| Crystal | Symmetry | Case | Method | Remark | Result |
|---|---|---|---|---|---|
| InCu | P4/mmm | in the AgIn lattice | PBE | - | D(E) averaged from about 0.2 eV below to about 0.2 eV above EF 0.404 states/eV per atom; average Fermi velocity 11.08 10⁵ m/s |
| ZrHfN2 | P4/mmm | +2% [100] uniaxial strain, lateral dimensions fixed | LAK | - | D(E) averaged from about 0.2 eV below to about 0.2 eV above EF 0.318 states/eV per atom; average Fermi velocity 9.900 10⁵ m/s; ΔE vs. the undeformed cell 6.234 meV/atom; stress along the uniaxial loading direction (positive for tension) 8.459 GPa |
| TaWSSe3 | P3m1 | -1.5% uniaxial strain along [11-20] | PBE+D3(BJ) | - | D(E) averaged from about 0.2 eV below to about 0.2 eV above EF 0.439 states/eV per atom; ΔE vs. the undeformed cell 2.568 meV/atom; stress along the uniaxial loading direction (positive for tension) -2.717 GPa |
| Ta3CN2 | Amm2 | uniaxially strained by +1.6% along [100] | PBEsol | doubtful: the average over energy may be far from the value at the Fermi level itself, and can even change the other way | D(E) averaged from about 0.2 eV below to about 0.2 eV above EF 0.224 states/eV per atom |
| Ni3Pt3P2 | P-4m2 | - | RPBE | - | D(E) averaged from about 0.2 eV below to about 0.2 eV above EF 0.959 states/eV per atom |
| FeTiLa2O6 | P4/mmm | - | r2SCAN+rVV10 | - | D(E) averaged from about 0.2 eV below to about 0.2 eV above EF 0.236 states/eV per atom; spin polarization around the Fermi energy -66.26 %; largest atomic spin magnetic moment 3.690 μ_B |
| Al3CoNbTi | Amm2 | - | r²SCAN | - | D(E) averaged from about 0.2 eV below to about 0.2 eV above EF 0.548 states/eV per atom; spin polarization around the Fermi energy -30.26 %; largest atomic spin magnetic moment 1.553 μ_B |
| AlMg | P2/m | - | PBE | - | D(E) averaged from about 0.2 eV below to about 0.2 eV above EF 0.451 states/eV per atom |
| CoP4 (cobalt tetraphosphide) | Immm | under 3 GPa pressure | PBE | - | D(E) averaged from about 0.2 eV below to about 0.2 eV above EF 0.482 states/eV per atom |
| Ga2NP | P3m1 | biaxial ε∥ = -3%, (0001) plane | LDA | - | D(E) averaged from about 0.2 eV below to about 0.2 eV above EF 0.098 states/eV per atom |
| GaSbSe3 | - | atomically thin sheet, isotropic in-plane strain of +1% | LDA | doubtful | D(E) averaged from about 0.2 eV below to about 0.2 eV above EF 0.253 states/eV per atom |
| NbTa5 | P2/m | biaxial ε∥ = +1.5%, (001) plane | PBE | - | D(E) averaged from about 0.2 eV below to about 0.2 eV above EF 1.350 states/eV per atom |
| SnAgAl3 | Cm | under 2.5 GPa pressure | PBEsol | - | D(E) averaged from about 0.2 eV below to about 0.2 eV above EF 0.389 states/eV per atom |
| CoTi | P-6m2 | - | PBEsol | - | D(E) averaged from about 0.2 eV below to about 0.2 eV above EF 1.361 states/eV per atom; average Fermi velocity 2.226 10⁵ m/s |
| Nb2Zr3C5 | I4/mmm | in the Ta3Nb2C5 lattice | r²SCAN | - | D(E) averaged from about 0.2 eV below to about 0.2 eV above EF 0.262 states/eV per atom |
| ZrCu2P2 | P-3m1 | uniaxially strained by +1.2% along [0001] | PBEsol | - | D(E) averaged from about 0.2 eV below to about 0.2 eV above EF 0.150 states/eV per atom; ΔE vs. the undeformed cell 1.211 meV/atom |
| WNbSe4 | P-6m2 | uniaxially strained by -4.5% along [1-100] | PBE | - | D(E) averaged from about 0.2 eV below to about 0.2 eV above EF 0.466 states/eV per atom |
| RuO2 | P42/mnm | - | PBE | - | D(E) averaged from about 0.2 eV below to about 0.2 eV above EF 0.569 states/eV per atom |
| CdAgMg2 | Fm-3m | under 8 GPa pressure | LDA | - | D(E) averaged from about 0.2 eV below to about 0.2 eV above EF 0.242 states/eV per atom; average Fermi velocity 13.35 10⁵ m/s |
| β1-divanadium hydride | - | - | r²SCAN | - | D(E) averaged from about 0.2 eV below to about 0.2 eV above EF 0.705 states/eV per atom; average Fermi velocity 3.475 10⁵ m/s |
| hcp yttrium | - | - | PBEsol | - | D(E) averaged from about 0.2 eV below to about 0.2 eV above EF 1.947 states/eV per atom; ħω_p (directional average) 4.147 eV; basal-plane Drude plasma energy ħω_p 3.488 eV; ħω_p,c 5.221 eV; direction-averaged ρλ 9.829 10⁻¹⁶ Ω m²; resistivity–mean free path product in the basal plane 13.97 10⁻¹⁶ Ω m² |
| TiHf3N4 | C2/m | - | PBE | - | D(E) averaged from about 0.2 eV below to about 0.2 eV above EF 0.380 states/eV per atom |
| L12 Rh3Nb | - | - | r²SCAN | - | D(E) averaged from about 0.2 eV below to about 0.2 eV above EF 0.517 states/eV per atom; average Fermi velocity 5.586 10⁵ m/s |
| MoTiSe4 | P-6m2 | uniaxially strained by -1.5% along [0001] | GFN1-xTB (tight binding) | doubtful: it relaxed to a cell whose proportions differ from the given one's by over 8% | D(E) averaged from about 0.2 eV below to about 0.2 eV above EF 0.374 states/eV per atom; ΔE vs. the undeformed cell 1.343 meV/atom; stress along the uniaxial loading direction (positive for tension) -1.308 GPa |